Calculated properties

With r2SCAN, we obtain for TmRhGe (Pnma) a mean atoms-in-molecules (AIM) basin volume for Tm of 14.9 Å³, a mean atoms-in-molecules (AIM) basin volume for Rh of 20.7 Å³ and a mean atoms-in-molecules (AIM) basin volume for Ge of 18.4 Å³.